First-principles data

compound	case	method	remark	surface energy [J/m²]
the (101) surface of non-polar orthorhombic (Pbcn) HfO2	bare, lowest termination found	r²SCAN+rVV10	not checked against measurements	1.94
(110) surface of tetragonal (P42/nmc) Hf0.5Zr0.5O2	indexed on the primitive cell, bare, lowest termination found	r²SCAN+rVV10	not checked against measurements	1.99